Q: What does CCSD(T)//ωB97X-D3(BJ) give for the gas-phase dissociative electron attachment e⁻ + Se(iPr)2 → Se(iPr)⁻ + iPr (remark: not checked against measurements)?
A: The E_th (thermochemical, 0 K) is 0.71 eV.

Q: What does CCSD(T)//ωB97X-D3(BJ) give for the gas-phase dissociative electron attachment e⁻ + HfCpCl2 → HfCl2 + Cp⁻ (remark: not checked against measurements; spin-contaminated)?
A: The E_th (thermochemical, 0 K) is 2.82 eV.

Task: estimate the r2SCAN-D4//ωB97X-D3(BJ) result for the gas-phase DI channel e⁻ + SiHBr → 2e⁻ + SiH⁺ + Br (remark: not checked against measurements).
Answer: E_th (thermochemical, 0 K) 11.98 eV

Q: What does B2GP-PLYP-D3(BJ)//ωB97X-D3(BJ) give for the gas-phase dissociative ionization e⁻ + SnMe2(vinyl) → SnMe2⁺ + C2H3 + 2 e⁻ (remark: not checked against measurements)?
A: The E_th (thermochemical, 0 K) is 9.66 eV.

Q: What does r2SCAN-D4//ωB97X-D3(BJ) give for the gas-phase ion-pair formation e⁻ + SiH3(CH2Ph) → SiH2(CH2Ph)⁺ (rearranged) + H⁻ + e⁻ (remark: not checked against measurements)?
A: The E_th (thermochemical, 0 K) is 9.48 eV.

Q: What does r2SCAN-D4//ωB97X-D3(BJ) give for the gas-phase DI channel e⁻ + TaCl4Br → 2e⁻ + TaCl4⁺ + Br (remark: not checked against measurements)?
A: The E_th (thermochemical, 0 K) is 10.13 eV.

Q: What does B2GP-PLYP-D3(BJ)//ωB97X-D3(BJ) give for the gas-phase dissociative ionization e⁻ + ReO(OMe) → Re(OMe)⁺ + O + 2 e⁻ (remark: not checked against measurements)?
A: The E_th (thermochemical, 0 K) is 14.51 eV.

Q: What does PBE0-D3(BJ)//ωB97X-D3(BJ) give for the gas-phase ion-pair formation e⁻ + Ta(NtBu)(NH2)3 → Ta(NH2)3⁺ + NtBu⁻ + e⁻ (remark: not checked against measurements)?
A: The E_th (thermochemical, 0 K) is 11.34 eV.

Task: estimate the r2SCAN-D4//ωB97X-D3(BJ) result for the gas-phase ion-pair formation e⁻ + SbHMe → SbH⁻ + CH3⁺ + e⁻ (remark: not checked against measurements).
Answer: E_th (thermochemical, 0 K) 10.97 eV

Task: estimate the ωB97M-V//ωB97X-D3(BJ) result for Sr⁺ production in the gas phase through e⁻ + SrO → Sr⁺ + O + 2e⁻ (remark: not checked against measurements).
Answer: E_th (thermochemical, 0 K) 9.77 eV

Q: What does CCSD(T)//ωB97X-D3(BJ) give for the formation of the GaF(OH)⁺/F⁻ ion pair in electron collisions with free GaF2(OH) molecules (remark: not checked against measurements)?
A: The E_th (thermochemical, 0 K) is 10.47 eV.

Task: estimate the r2SCAN-D4//ωB97X-D3(BJ) result for the reaction Be(OH)2(g) + e⁻ → Be(OH)(g) + OH⁻(g) (remark: not checked against measurements).
Answer: E_th (thermochemical, 0 K) 4.03 eV

Q: What does CCSD(T)//ωB97X-D3(BJ) give for the gas-phase dissociative ionization e⁻ + Me2C=CH2 → CH3C(CH2)2⁺ + H + 2 e⁻ (parent molecule: isobutene)?
A: The E_th (thermochemical, 0 K) is 11.64 eV.

Task: estimate the CCSD(T)//ωB97X-D3(BJ) result for the gas-phase ion-pair formation e⁻ + Zn(GeH3)Cl → Zn(GeH3)⁺ + Cl⁻ + e⁻ (remark: not checked against measurements).
Answer: E_th (thermochemical, 0 K) 7.92 eV

Q: What does PBE0-D3(BJ)//ωB97X-D3(BJ) give for the electron-induced heterolysis Ta(CF3)Cl4 → TaCl4⁺ + CF3⁻ in the gas phase (remark: not checked against measurements)?
A: The E_th (thermochemical, 0 K) is 7.64 eV.

Task: estimate the PBE0-D3(BJ)//ωB97X-D3(BJ) result for dissociative electron attachment to gas-phase Rh(SiH3)(CO) producing Rh(SiH3)⁻ and CO (remark: not checked against measurements).
Answer: E_th (thermochemical, 0 K) 0.86 eV